r²SCAN predicts that Zn4Au3Mg (Immm, no. 71) has an interband ε2 (3 eV) of 8.7 and an interband ε2 (5 eV) of 3.3.

r²SCAN predicts that GaY4Se2S (P2/m, no. 10) has an interband ε2 (0.5 eV) of 12, an interband ε2 (0.75 eV) of 16, an interband ε2 (1 eV) of 15, an interband ε2 (1.25 eV) of 14, an interband ε2 (1.5 eV) of 11 and an interband ε2 (2 eV) of 8.1.